Relaxed structures from a DFT study of a neutral Ga atom on Si's site in clean Si(001)-2×1, calculated in a cell of four dimers

They can include metastable forms and reference structures, such as a clean host or a free molecule. Learned potentials proposed many of the starting structures, and made any amorphous part.

A slab (GaH16Si111), relaxed in r2SCAN+rVV10 with the first 32 atoms held:
128
Lattice="10.8716 0 0 0 10.8716 0 0 0 32.5" pbc="T T F"
H 3.276 0.558 6
H 8.711 0.558 6
H 4.878 2.16 6
H 10.314 2.16 6
H 0.558 3.276 6
H 5.994 3.276 6
H 2.16 4.878 6
H 7.596 4.878 6
H 3.276 5.994 6
H 8.711 5.994 6
H 4.878 7.596 6
H 10.314 7.596 6
H 0.558 8.711 6
H 5.994 8.711 6
H 2.16 10.314 6
H 7.596 10.314 6
Si 4.077 1.359 6.968
Si 9.513 1.359 6.968
Si 1.359 4.077 6.968
Si 6.795 4.077 6.968
Si 4.077 6.795 6.968
Si 9.513 6.795 6.968
Si 1.359 9.513 6.968
Si 6.795 9.513 6.968
Si 0 0 8.327
Si 5.436 0 8.327
Si 2.718 2.718 8.327
Si 8.154 2.718 8.327
Si 0 5.436 8.327
Si 5.436 5.436 8.327
Si 2.718 8.154 8.327
Si 8.154 8.154 8.327
Si 1.359 1.359 9.68
Si 6.794 1.359 9.687
Si 4.077 4.077 9.687
Si 9.513 4.077 9.681
Si 1.359 6.795 9.687
Si 6.795 6.794 9.681
Si 4.077 9.513 9.68
Si 9.513 9.513 9.687
Si 2.718 0 11.036
Si 8.154 0 11.047
Si 0.001 2.718 11.035
Si 5.435 2.717 11.047
Si 2.719 5.436 11.047
Si 8.154 5.435 11.037
Si 0 8.154 11.048
Si 5.436 8.154 11.035
Si 4.071 1.353 12.4
Si 9.518 1.364 12.398
Si 1.355 4.072 12.399
Si 6.799 4.08 12.399
Si 4.083 6.8 12.399
Si 9.508 6.791 12.401
Si 1.364 9.518 12.401
Si 6.789 9.508 12.399
Si 0.005 0.007 13.758
Si 2.708 2.708 13.758
Si 8.162 2.724 13.757
Si 5.442 5.442 13.757
Si 10.868 5.43 13.757
Si 8.143 8.146 13.759
Si 2.728 8.163 13.758
Si 5.43 10.865 13.759
Si 1.354 1.359 15.14
Si 6.798 1.357 15.097
Si 4.075 4.075 15.092
Si 9.512 4.08 15.134
Si 1.364 6.797 15.094
Si 6.793 6.792 15.14
Si 4.08 9.513 15.14
Si 9.508 9.514 15.095
Si 5.442 2.724 16.44
Si 2.72 5.433 16.445
Si 10.87 8.155 16.438
Si 2.718 0.001 16.505
Si 10.864 2.721 16.504
Si 8.159 5.439 16.506
Si 5.434 8.148 16.51
Si 8.151 10.867 16.454
Si 9.481 1.345 17.839
Si 4.102 1.39 17.823
Si 1.37 4.107 17.829
Si 6.778 4.059 17.834
Si 4.057 6.763 17.84
Si 9.542 6.82 17.835
Si 1.335 9.486 17.827
Si 6.82 9.518 17.844
Si 5.46 0.026 19.177
Si 8.11 2.691 19.206
Si 2.756 2.773 19.172
Si 5.426 5.408 19.205
Si 0.023 5.467 19.203
Si 2.663 8.097 19.185
Si 8.197 8.17 19.212
Si 10.843 10.849 19.179
Si 1.384 1.363 20.426
Si 4.06 9.495 20.416
Si 9.493 4.093 20.474
Si 6.822 6.777 20.502
Si 6.764 1.357 20.636
Si 4.08 4.09 20.632
Si 9.529 9.526 20.638
Si 1.348 6.784 20.671
Si 0.045 2.761 21.751
Si 5.436 8.171 21.756
Si 2.698 10.842 21.755
Si 8.186 5.409 21.911
Si 8.143 0.005 22.008
Si 5.367 2.674 22.018
Si 2.767 5.465 22.056
Si 0.011 8.189 22.059
Si 9.608 1.409 23.23
Si 3.9 1.33 23.267
Si 1.407 3.962 23.276
Si 9.407 6.854 23.331
Si 4.083 7.005 23.32
Si 6.779 9.414 23.278
Si 1.521 9.498 23.325
Ga 6.651 4.047 23.458
Si 0.809 0.715 23.994
Si 4.706 10.169 24.018
Si 8.797 3.407 24.065
Si 6.129 6.238 24.076
Si 10.434 4.979 24.225
Si 2.323 2.309 24.736
Si 7.718 7.799 24.703
Si 3.148 8.603 24.804

A slab (GaH16Si111, net moment 1 μB), relaxed in r2SCAN+rVV10 with the first 32 atoms held:
128
Lattice="10.8716 0 0 0 10.8716 0 0 0 32.5" pbc="T T F"
H 3.276 0.558 6
H 8.711 0.558 6
H 4.878 2.16 6
H 10.314 2.16 6
H 0.558 3.276 6
H 5.994 3.276 6
H 2.16 4.878 6
H 7.596 4.878 6
H 3.276 5.994 6
H 8.711 5.994 6
H 4.878 7.596 6
H 10.314 7.596 6
H 0.558 8.711 6
H 5.994 8.711 6
H 2.16 10.314 6
H 7.596 10.314 6
Si 4.077 1.359 6.968
Si 9.513 1.359 6.968
Si 1.359 4.077 6.968
Si 6.795 4.077 6.968
Si 4.077 6.795 6.968
Si 9.513 6.795 6.968
Si 1.359 9.513 6.968
Si 6.795 9.513 6.968
Si 0 0 8.327
Si 5.436 0 8.327
Si 2.718 2.718 8.327
Si 8.154 2.718 8.327
Si 0 5.436 8.327
Si 5.436 5.436 8.327
Si 2.718 8.154 8.327
Si 8.154 8.154 8.327
Si 1.359 1.359 9.68
Si 6.795 1.359 9.687
Si 4.078 4.076 9.687
Si 9.511 4.078 9.682
Si 1.359 6.794 9.687
Si 6.795 6.795 9.68
Si 4.076 9.513 9.68
Si 9.514 9.512 9.687
Si 2.717 0 11.037
Si 8.155 0 11.046
Si 0 2.718 11.034
Si 5.436 2.716 11.048
Si 2.718 5.435 11.046
Si 8.151 5.438 11.039
Si 0.001 8.153 11.049
Si 5.436 8.155 11.033
Si 4.071 1.353 12.402
Si 9.519 1.364 12.397
Si 1.354 4.071 12.398
Si 6.796 4.082 12.402
Si 4.084 6.8 12.395
Si 9.509 6.791 12.403
Si 1.364 9.517 12.403
Si 6.79 9.508 12.397
Si 0.003 0.006 13.76
Si 2.704 2.708 13.759
Si 8.168 2.73 13.755
Si 5.433 5.44 13.761
Si 10.869 5.429 13.76
Si 8.143 8.147 13.758
Si 2.733 8.161 13.756
Si 5.433 10.865 13.758
Si 1.355 1.355 15.142
Si 6.798 1.369 15.086
Si 4.056 4.08 15.1
Si 9.521 4.075 15.142
Si 1.367 6.797 15.092
Si 6.796 6.786 15.133
Si 4.087 9.508 15.138
Si 9.503 9.518 15.099
Si 8.149 0.018 16.449
Si 5.437 2.729 16.429
Si 0.002 8.154 16.431
Si 0.002 2.715 16.52
Si 2.696 5.432 16.467
Si 8.159 5.434 16.504
Si 5.444 8.139 16.504
Si 2.724 10.868 16.498
Si 4.109 1.387 17.81
Si 6.773 4.054 17.827
Si 4.065 6.755 17.836
Si 9.551 6.812 17.825
Si 1.338 9.484 17.819
Si 6.826 9.529 17.823
Si 9.484 1.348 17.854
Si 1.357 4.096 17.876
Si 5.455 0.016 19.16
Si 8.088 2.688 19.216
Si 2.792 2.763 19.187
Si 5.433 5.406 19.205
Si 10.832 5.444 19.247
Si 2.665 8.088 19.169
Si 8.24 8.213 19.171
Si 10.86 10.848 19.185
Si 1.353 1.411 20.424
Si 6.817 6.867 20.411
Si 4.004 9.541 20.402
Si 6.779 1.307 20.627
Si 9.359 4.125 20.559
Si 1.37 6.742 20.637
Si 4.14 4.051 20.665
Si 9.575 9.51 20.658
Si 5.403 8.204 21.681
Si 2.663 0.013 21.78
Si 10.847 2.764 21.754
Si 8.212 0.016 22.02
Si 2.755 5.401 22.026
Si 8.003 5.579 21.954
Si 5.449 2.622 22.061
Si 0.092 8.145 22.05
Si 4.227 6.854 23.179
Si 6.781 9.435 23.208
Si 3.918 1.319 23.297
Si 9.682 1.406 23.274
Si 1.398 3.906 23.283
Si 9.539 6.776 23.33
Si 1.633 9.378 23.356
Ga 6.974 3.677 23.595
Si 0.867 0.581 23.997
Si 6.211 5.846 23.956
Si 4.719 10.131 24.021
Si 10.225 4.665 24.067
Si 7.657 7.621 24.405
Si 3.306 8.425 24.745
Si 2.31 2.261 24.771
Si 8.859 2.978 24.86
